DFT results

Crystal, Space group, Case, Method, Remark, Result
trigonal In2Bi2Te5, P-3m1, "indium-site zinc (Zn_In), 1 of 8 replaced", r2SCAN+D3(BJ), doubtful, DOS within ~0.4 eV of EF 0.318 states/eV per atom
tetragonal Rb2Sc2Bi2Se, I4/mmm, "neutral selenium vacancy defect (Vac_Se), simulation box of 35 atoms", DFT (r2SCAN), -, DOS within ~0.4 eV of EF 0.303 states/eV per atom
hexagonal ZrNi6Si4, P-6m2, "silicon-site germanium (Ge_Si) (6-fold site), 12.5% Ge-doped", DFT-PBEsol, "doubtful: the average over energy may be far from the value at the Fermi level itself, and can even change the other way", DOS within ~0.4 eV of EF 0.503 states/eV per atom
tetragonal Pt3Al, P4/mbm, "aluminum-site antimony (Sb_Al), 1 of 8 replaced", DFT-PBEsol, -, DOS within ~0.4 eV of EF 0.494 states/eV per atom
orthorhombic Ni2SnSb, Pmmn, "antimony-site arsenic (As_Sb), 1 of 8 replaced", DFT (r2SCAN), -, DOS within ~0.4 eV of EF 0.474 states/eV per atom
FeIr4, C2/m, "Al substituting for Fe, 1 in 6", hybrid DFT (HSE06), -, DOS within ~0.4 eV of EF 0.522 states/eV per atom; near-EF spin polarization 1.20 %; total spin magnetic moment of the cell 4.068 μB; largest local spin magnetic moment μ_spin 3.630 μB
tetragonal CrCo2Zn2, I4/mmm, "neutral chromium vacancy defect (Vac_Cr), simulation box of 25 atoms", r2SCAN+rVV10, -, DOS within ~0.4 eV of EF 0.758 states/eV per atom
orthorhombic NbReS2Te2, Imm2, "neutral tellurium vacancy defect (Vac_Te) (next to 2 Nb and 1 Re), simulation box of 36 atoms", hybrid DFT (HSE06), -, DOS within ~0.4 eV of EF 0.331 states/eV per atom
rhombohedral ordered W1.5Mo1.5Al, R32, "neutral antisite aluminum on the molybdenum sublattice (Al_Mo), simulation box of 32 atoms", hybrid DFT (HSE06), -, DOS within ~0.4 eV of EF 0.341 states/eV per atom
rhombohedral ordered Hf0.75Ti0.25Te2, R-3m, -, vdW-DF3-opt2, -, DOS within ~0.4 eV of EF 0.346 states/eV per atom
NbRuFePt, Pmmm, -, r2SCAN-L, -, DOS within ~0.4 eV of EF 0.736 states/eV per atom; near-EF spin polarization -26.97 %; largest local spin magnetic moment μ_spin 2.574 μB
rhombohedral Ti7TaC4, R3m, "tantalum-site tungsten (W_Ta), 1 of 4 replaced", r2SCAN+rVV10, -, DOS within ~0.4 eV of EF 0.554 states/eV per atom
RhNiSi2, P4mm, "Sb substituting for Si (next to 4 Ni, 2 Rh and 4 Si), 1 in 16", hybrid DFT (HSE06), -, DOS within ~0.4 eV of EF 0.217 states/eV per atom
rhombohedral Fe2Co5Pt, R3m, "cobalt-site aluminum (Al_Co) (next to 6 Co and 6 Fe), 5% Al-doped", DFT (r2SCAN), -, DOS within ~0.4 eV of EF 0.836 states/eV per atom; near-EF spin polarization -66.86 %; total spin magnetic moment of the cell 58.29 μB; largest local spin magnetic moment μ_spin 2.999 μB
Ba2IrBiN, P4/mmm, "Ru substituting for Ir, 1 in 6", DFT-PBEsol, -, DOS within ~0.4 eV of EF 0.465 states/eV per atom
A15 Nb3Ge, -, "germanium-site lead (Pb_Ge), 1 of 8 replaced", hybrid DFT (HSE06), -, DOS within ~0.4 eV of EF 0.842 states/eV per atom
Y2Hf3Zn2, R3m, -, HISS, -, DOS within ~0.4 eV of EF 0.519 states/eV per atom
orthorhombic Mo4Cr3, Cmmm, "molybdenum-site lead (Pb_Mo) (14-fold site), 1 of 16 replaced", DFT (r2SCAN), -, DOS within ~0.4 eV of EF 0.873 states/eV per atom
orthorhombic ordered Hf0.5Zr0.25Ti0.25Si2, C222, "silicon-site aluminum (Al_Si) (next to 2 Hf, 5 Si, 2 Ti and 1 Zr), 6.25% Al-doped", DFT (r2SCAN), -, DOS within ~0.4 eV of EF 0.359 states/eV per atom
Pt3Ag5, R-3m, "Cu substituting for Ag (site 1 of 3), 1 in 20", HSE12s, -, DOS within ~0.4 eV of EF 0.290 states/eV per atom
YV4Fe8, I4/mmm, "neutral Fe vacancy (site 2 of 2), 26-atom cell", DFT-PBEsol, doubtful, DOS within ~0.4 eV of EF 1.230 states/eV per atom; near-EF spin polarization -3.40 %; total spin magnetic moment of the cell 13.19 μB; largest local spin magnetic moment μ_spin 1.443 μB
Ti2Ga, Cmcm, "Zr substituting for Ti (next to 4 Ga and 8 Ti), 1 in 24", DFT (r2SCAN), -, DOS within ~0.4 eV of EF 0.953 states/eV per atom
monoclinic ordered Sn0.125Ge0.875, C2/m, "neutral germanium vacancy defect (Vac_Ge) (site 2 of 5), simulation box of 32 atoms", DFT (r2SCAN), -, DOS within ~0.4 eV of EF 0.166 states/eV per atom
fluorite-type PtAl2, Fm-3m, -, HSE03, -, DOS within ~0.4 eV of EF 0.342 states/eV per atom
tetragonal TaCoAl5, P4/mmm, -, WC, -, DOS within ~0.4 eV of EF 0.480 states/eV per atom
La3FeAl3Si2, P31m, "As substituting for Si, 1 in 6", WC, -, DOS within ~0.4 eV of EF 0.566 states/eV per atom
monoclinic ordered Ta0.5Nb2.5B4, C2, -, r2SCAN+rVV10, -, DOS within ~0.4 eV of EF 0.281 states/eV per atom
tetragonal CrCuAl, P4/nmm, "aluminum-site zinc (Zn_Al), 1 of 8 replaced", optB86b-vdW, -, DOS within ~0.4 eV of EF 0.469 states/eV per atom
tetragonal Sc2Ge, P4/nmm, "germanium-site tin (Sn_Ge), 1 of 8 replaced", hybrid DFT (HSE06), -, DOS within ~0.4 eV of EF 0.401 states/eV per atom
monoclinic Hf5ZrN5, C2/m, -, optPBE-vdW, -, DOS within ~0.4 eV of EF 0.357 states/eV per atom
B11 TiAu, -, "gold-site scandium (Sc_Au), 1 of 16 replaced", DFT-PBEsol, -, DOS within ~0.4 eV of EF 0.733 states/eV per atom
orthorhombic Cu5Hg2Ga, Fmmm, -, HISS, -, DOS within ~0.4 eV of EF 0.187 states/eV per atom